- cubic BAs (F-43m), Sb migration by the interstitial mechanism, path: the lowest for long-range travel, charge +1: DFT-PBEsol (remark: not checked against measurements) lowest principal value of the elastic dipole difference, saddle point minus orientation-averaged ground state (positive = expansive) -13.3 eV, intermediate principal value of the saddle-point elastic dipole tensor relative to the orientation-averaged ground state (positive = expansive) -8.9 eV, largest eigenvalue of ΔP$_{ij}$ = P$_{ij}$(saddle) − ⟨P$_{ij}$(ground state)⟩ averaged over orientations (positive for lattice expansion) 14.6 eV
- cubic Y$_2$O$_3$, $\mathrm{Ni_{i}}$ diffusion, path: the lowest for long-range travel, charge +2: hybrid DFT (HSE06) (remark: the supercell may bias an open shell's anisotropy; not checked against measurements) lowest principal value of the elastic dipole difference, saddle point minus orientation-averaged ground state (positive = expansive) -3.7 eV, intermediate principal value of the saddle-point elastic dipole tensor relative to the orientation-averaged ground state (positive = expansive) 6.0 eV, largest eigenvalue of ΔP$_{ij}$ = P$_{ij}$(saddle) − ⟨P$_{ij}$(ground state)⟩ averaged over orientations (positive for lattice expansion) 8.1 eV